DFT results

LAK on r2SCAN geometries gives an O atom (neighbours Ga at 1.85 Å (which has 4 O), Ga at 1.86 Å (3 O), Zn at 1.99 Å (5 O); 2.97 Å from the defect) at an O vacancy holding one H (charge 0; as H on metal; the missing O was bonded to 1 Ga and 2 Zn; nearest metals Zn at 1.7 Å, Ga at 1.8 Å, Zn at 2.1 Å, Zn at 3.1 Å and Zn at 3.2 Å) in amorphous indium gallium zinc oxide with an atomic ratio of In:Ga:Zn = 1:1:4 (remark: not checked against measurements; a learned potential made the glass; it may ionize in a larger cell; this form is never the stable one in HSE06) a ¹⁷O isotropic hfcc of -57.4 MHz, a smallest-magnitude principal component of the oxygen-17 hyperfine interaction of -49.0 MHz, an intermediate-magnitude principal value of the ¹⁷O hyperfine tensor of -49.2 MHz and a largest-magnitude principal component of the oxygen-17 hyperfine interaction of -74.0 MHz.
r2SCAN+rVV10 on rev-vdW-DF2 geometries predicts that an ordered monolayer of the phosphonic acid C11H25O4P (R-PO(OH)2 → RPO3H* + H*, R = 11-hydroxyundecyl, H* on a surface anion) on bare GaN(10-10) (remark: this kind of calculation missed its lab check; at one density or more, protons moved, so the layer isn't quite the equation's product) has a surface coverage that minimizes the energy per molecule (out of 2.43, 3.04 and 4.06) of 3.04 molecules/nm².
r²SCAN gives Ni substituting for Ti at the (131) twin boundary in C54 TiSi2 (most stable site, one solute atom per 0.73 nm², with a the shortest axis and c the longest) a r_min(Ni–Si) measured from the solute of 2.34 Å, a r_min(Ni–Ti) measured from the solute of 2.93 Å, a Bader charge of the Ni solute of -0.35 e and an atomic volume of the Ni solute (Voronoi) of 13.2 Å^3.
HSE06 ΔSCF on r2SCAN+rVV10 geometries gives a Cl atom (bonded to Zr; one of 2 alike) of intact adsorbed ZrCl4 on fluorinated monoclinic HfO2(001), with 7.6 bridging F per nm² (coverage 0.95 per nm²) (remark: not checked against measurements; one of several forms of this termination; the surface is metastable, as it has a lower form) a Cl 2p3/2 core-electron binding energy shift (ΔCEBE) relative to Cl bound to Zr in an isolated ZrCl4 molecule of -1.74 eV.
PBEsol gives a lone Rh ad-atom on Mg(0001) (remark: the same calculation in r2SCAN+rVV10 missed its lab check on barriers) a lowest hopping diffusion barrier of 0.189 eV.
PBEsol predicts that cobalt as a solute on the (111) face of elemental rhodium in Fm-3m, No. 225 (unreconstructed, with the B step (close-packed, with a triangular microfacet), on the vicinal (332) surface with terraces 12.3 Å wide, one Co per 8.0 Å of step, with Co in place of a step-edge Rh atom) (remark: converged only to about 0.04 eV) has a work-function shift Δφ with respect to the clean surface of 0.08 eV.
DD-r2SCAN gives interstitial F adjacent to a substitutional Sn atom in diamond cubic elemental silicon in Fd-3m, No. 227 (net spin 0 μB at charge +1 and 1 μB at charge 0, in a metastable form at charge +1) (remark: it has rearranged away from the named sites; one charge is never the lowest (negative U); the pair isn't bound at some charges; from an extrapolated curve; such barriers missed their lab check, and real ones can be far lower) a ΔE_b for electron capture, q = +1 (classical, from potential energy curves along the configuration coordinate) of 0.15 eV, an electron capture barrier from Marcus theory (initial charge state +1) of 0.02 eV and a Marcus hole-capture barrier, q = 0 of 1.72 eV.
optB88-vdW//rev-vdW-DF2 predicts that TiI4 adsorbed on Al-terminated γ-TiAl(110) precovered with 8.8 CH3 per nm² (1.37 nm² cell) (remark: the same calculation in rev-vdW-DF2 missed its lab check on clean surfaces; the surface itself rearranges; the layer rearranges into a lower form than its reference; the layer has a lower arrangement that the search missed; the search may have missed a lower arrangement of the layer; may include a further rebuilding of the surface; the layer is metastable; it binds differently on the clean surface) has a change in adsorption energy relative to the clean surface (positive = weaker binding) of 0.20 eV.